Calculated properties

Compound & Symmetry & System & Theory & Calculated E_gap [eV] \\
\hline
La₂MnH₇ & R3̄m, no. 166 & start: HSE06 & GW (G₀W₀@HSE06) & 1.97 \\